r2SCAN predicts that BaAu4Al [C2/m] has a real dielectric function ε_1(633 nm) of -5.7 and an imaginary dielectric function ε_2(633 nm) of 16.
r2SCAN gives Ba₂Au₄Zn₃Sn [P4̄m2, No. 115] an ε_2^inter(3 eV) of 5.6 and an ε_2^inter(5 eV) of 5.5.
r²SCAN+rVV10 gives Na₄DySc₃Te₈ [R3̄m, No. 166] a splitting of the top two valence bands of 0.00 eV.
r2SCAN gives Sr2Pd4Zn3Al [P-4m2] a N(E_F) of 0.41 per eV per atom.
r2SCAN gives Ti₂SiN [P6₃/mmc, No. 194] a bulk modulus of 194 GPa.
r2SCAN predicts that Sc₂AgAl [Fm3̄m, No. 225] has an ε_2^inter(3 eV) of 9.5 and an ε_2^inter(5 eV) of 6.2.
r²SCAN+rVV10 predicts that RaHI [P4/nmm, No. 129] has an enthalpy of formation of -1.40 eV/atom.
r2SCAN predicts that BaCoIrGe₂ [I4̄m2, No. 119] has a log-log slope of magnetic moment versus volume of 14.8 and a hydrostatic bulk modulus of 63.7 GPa.
r2SCAN predicts that NbFeIrAl [F-43m] has a Drude plasma energy ħΩ_p of 2.57 eV, a root-mean-square Fermi velocity of 3.52 ×10⁵ m/s and a resistivity–mean free path product (ρλ) of 27.1 ×10⁻¹⁶ Ω m².
r2SCAN gives Ti₅TaN₆ [C2/m, No. 12] an average atomic basin volume of titanium from Bader analysis of 7.8 Å³, an average atomic basin volume of tantalum from Bader analysis of 10.4 Å³ and an average atomic basin volume of nitrogen from Bader analysis of 11.2 Å³.
r²SCAN+U+rVV10 gives Ag₂Mn₃Br₈ [R3̄m, No. 166] a Weiss constant θ of -1.3 K.
r2SCAN gives BaNiAuSn₂ [P4/nmm, No. 129] a maximum ρλ over the transport axes of 18.9 ×10⁻¹⁶ Ω m².
r2SCAN predicts that Pd₆AuZn₅ [Immm, No. 71] has a palladium 4d occupation number per atom of 9.6, a barycentre of the filled part of the Pd 4d band referenced to the Fermi energy of -3.06 eV, a gold 5d occupation number per atom of 9.8, a barycentre of the filled part of the Au 5d band referenced to the Fermi energy of -4.55 eV, a zinc 3d occupation number per atom of 10 and a barycentre of the filled part of the Zn 3d band referenced to the Fermi energy of -7.37 eV.
r2SCAN gives Ba₃NdIrO₆ [R3̄c, No. 167] an in-plane electron effective mass m*_ab of 4.3 m0 and an effective electron mass in the c direction of 0.39 m0.
r²SCAN+rVV10 predicts that Ba₆Ga₂NF [Fm3̄m, No. 225] has a ⟨q_Bader⟩(Ba) of 1.09 e, a ⟨q_Bader⟩(Ga) of -1.90 e, a ⟨q_Bader⟩(N) of -1.86 e and a ⟨q_Bader⟩(F) of -0.90 e.
r2SCAN gives NiRu₂ [Cmcm, No. 63] a nickel 3d occupation number per atom of 8.8, a barycentre of the filled part of the Ni 3d band referenced to the Fermi energy of -2.28 eV, a ruthenium 4d occupation number per atom of 7.2 and a barycentre of the filled part of the Ru 4d band referenced to the Fermi energy of -3.43 eV.
r2SCAN gives MgCoIr [Imma, No. 74] a N(E_F) of 0.48 per eV per atom.
r2SCAN gives Heusler Fe₂TiGa an ε_2^inter(0.5 eV) of 34, an ε_2^inter(0.75 eV) of 36, an ε_2^inter(1 eV) of 24, an ε_2^inter(1.25 eV) of 24, an ε_2^inter(1.5 eV) of 28 and an ε_2^inter(2 eV) of 24.
r2SCAN predicts that Y2Fe3Rh [P63/mmc] has an average volume per atom of 17.2 Å³/atom.
r2SCAN predicts that Sc₂TaRu₃ [Cmmm, No. 65] has a D(E_F) with spin-orbit interaction of 0.28 per eV per atom and a cohesive energy with SOC of 6.33 eV/atom.
r²SCAN+rVV10 shifted to the HSE06 gap predicts that TlHCl₄ [C2/c, No. 15] has a refractive index n (λ → ∞) of 1.83, a high-frequency dielectric constant of 3.35, a n at 589 nm of 1.89, a long-wavelength Δn of 0.157, a birefringence Δn at 589 nm of 0.173 and an Abbe number (ν_d) of 17.
r2SCAN predicts that Sc₂W₃Si₄ [Pnma, No. 62] (remark: metallic, and in good metals electrons carry most of the heat) has a ratio of bulk modulus to shear modulus of 1.73, a longitudinal wave velocity of 6.16 km/s, a shear sound velocity of 3.52 km/s, an average sound velocity of 3.91 km/s, a Debye temperature of 468 K and a minimum lattice thermal conductivity of 1.2 W/mK.
r2SCAN predicts that CaAgGa2 [Cmcm] has a spectral reflectance R(λ) at 450 nm of 57 %, a spectral reflectance R(λ) at 550 nm of 61 %, a spectral reflectance R(λ) at 633 nm of 61 % and a spectral reflectance R(λ) at 650 nm of 61 %.
r²SCAN+rVV10 predicts that C3H14FGe2InN2O7 [P-1] has an energy above the convex hull of 70 meV atom⁻¹, an energy of cohesion of 4.16 eV/atom and a calculated density of 2.83 g/cm3.